DFT results

compound & symmetry & case & method & remark & lowest stable charge state q_min [e] \\
\hline
sinoite (disilicon dinitride oxide) & - & H_i–V_Si center & HSE06 & v_Si–H_i(-3) may not be converged; shallow levels aren't counted & -3 \\
gallium nitride & - & Li_Ga–C_N center & HSE06 & C_N–Li_Ga can rearrange into a lower defect; shallow levels aren't counted & -2 \\
α-alumina & R-3c & V_Al–La_Al center & HSE06 & La_Al–v_Al(-3) may not be converged; La_Al–v_Al can rearrange into a lower defect; shallow levels aren't counted & -3 \\
HfO2 & Pca21 & Al on Hf's site & HSE06 & shallow levels aren't counted & -1 \\